Simulation summary

r2SCAN predicts that monoclinic Zr8Co2Rh (space group C2/m, #12) has a Zr 4d contribution to N(E_F) in states per eV per Zr atom of 0.64, a Co 3d contribution to N(E_F) in states per eV per Co atom of 0.31 and a Rh 4d contribution to N(E_F) in states per eV per Rh atom of 0.32.
r2SCAN predicts that TaPt9Al2 (space group P4/mmm) has a Ta 5d contribution to N(E_F) in states per eV per Ta atom of 0.11, a Pt 5d contribution to N(E_F) in states per eV per Pt atom of 0.45 and an Al 3p contribution to N(E_F) in states per eV per Al atom of 0.11.